First-principles data

Compound; Space group; Theory; Remark; B_0 [GPa]
FePt2Ni; P4/mmm; LDA; not the ground state; 263